Compound  Space group  Functional  Formation energy [eV per atom]
GdAt3  R-3  r²SCAN+rVV10  -1.3